DFT results

Q: What does LAK on r²SCAN geometries give for a Ga atom (with a share of the trapped electrons; neighbours O at 1.88, 1.91 and 1.93 Å; nearest metal Ga at 2.70 Å; 3.1 Å from the defect) at interstitial H (charge -1; as a hydroxyl; nearest metals Zn at 2.6 Å, Zn at 2.7 Å, In at 2.7 Å, Ga at 3.1 Å and Ga at 3.3 Å) in InGaZnO₄ in the amorphous state (remark: such values missed their lab check; a learned potential made the glass; metals trap two of the electrons, and in HSE06 such forms are almost never as stable as charge +1; includes a lasting rearrangement of the glass; the sign means little, as η is near 1)?
A: The gallium-71 quadrupolar coupling C_Q is -23.4 MHz and the EFG tensor asymmetry is 0.88.

Q: What does HSE06 on r²SCAN geometries give for a Ga atom (bonded to 5 O at 1.87 to 1.96 Å) (the higher in coupling of 2 such) in Ga₂O₃ in the amorphous state (undefected host, quenched structure no. 3) (remark: such values missed their lab check; a learned potential made the glass)?
A: The gallium-71 quadrupolar coupling C_Q is 15.4 MHz.